Simulation summary

H-covered Si0.5Ge0.5(100) surface (2×1, 1 H on each dimer atom), etch step (*Ge)(*Si)Si(OH)2 + H2O(g) + H2O(g) → (*Si)Si(OH)3 + *GeH + H2O(g) (H2O breaking the Si-Ge back bond, with a second H2O as the proton's relay; once the site has reacted with 1 H2O), at the Si (initially O 1.64/1.65 Å, Si 2.36 Å, Ge 2.40 Å) where the 2.40 Å bond breaks, 1.22 nm² cell area by r2SCAN+rVV10 (remark: one random arrangement of the alloy) -> bond length d_Si–O in the product for the bond formed in the reaction 1.64 Å, bond length d_Ge–H in the product for the bond formed in the reaction 1.54 Å
Si(111), with one OH on each top Si atom, reaction O-H* + SiH3(NiPr2) → O-SiH3* + HNiPr2 (first ligand exchange), lateral cell size 1.15 nm² by r2SCAN+rVV10 -> d_Si–O (newly formed bond, final state) 1.62 Å